Computed values

Ba3In2As4(110) slab in #12, 12.5 Å film by HSE06 => E_vac − E_VBM 3.96 eV
PbCd2STe2 in #156 by DD-PBE0 => theoretical largest energy gap near the Fermi level 1.554 eV, theoretical E_LUMO − E_HOMO 1.554 eV
Zr3AlS in #63, lead-on-zirconium substitution (15-fold site), 1 in 18 by vdW-DF-cx (remark: doubtful: it includes the strain energy of another functional's geometry) => substitution energy 2.17 eV
Zr5In3(110) slab in #69, 12.7 Å film by PBEsol => work function φ 4.19 eV
Zr6FeSn2 in #189 by LDA => theoretical band-gap energy 0.00 eV
TaRh2Ga in #123, neutral rhodium vacancy, 32-atom cell by r2SCAN+SOC => electronic DOS in a window of about ±0.4 eV centered on the Fermi energy 0.485 states/eV per atom
NbPd2Al3(101) slab in #123, 14.1 Å film by MS-PBEl (remark: doubtful: it includes the strain energy of another functional's geometry) => surface energy 1.90 J m⁻²
Ba2CuGa7 in #35, cadmium-on-gallium substitution (site 2 of 5), 1 in 21 by PET-MAD-S 1.6 (machine-learned potential) => substitution energy 0.46 eV
SrPtIn(010) slab in #62, 9.1 Å film by HSE06 => theoretical band-gap energy 0.00 eV
Rb4BeP2, (11-20)-cut slab, about 9 Å thick (on the ordered crystal's own axes) by HSEsol => E_vac − E_VBM 2.76 eV
La2PtGa(100) slab in #11, 5.7 Å film by r2SCAN => surface energy 0.81 J m⁻²
ZrP2O6F2, neutral fluorine vacancy in a sheet, 33-atom cell, from the pure elements by r2SCAN => formation energy 5.40 eV
Ba2Ca2SbBiS in #107, selenium-on-sulfur substitution, 1 in 5 by optB88-vdW (remark: doubtful: it includes the strain energy of another functional's geometry) => substitution energy 1.03 eV
Fe2C, (010) film, about 10 Å thick, with Cr for the outermost Fe by HSE06 (remark: doubtful) => work function φ 4.37 eV
CsLiSnCl6 in #149 by MACE-MPA-0+D3(BJ) (machine-learned potential) => lowest Γ-point phonon frequency excluding acoustic modes (imaginary reported as negative) 42.41 cm^-1
TaSe2H in #160 by M08-SO => theoretical largest energy gap near the Fermi level 4.370 eV, theoretical E_LUMO − E_HOMO 4.370 eV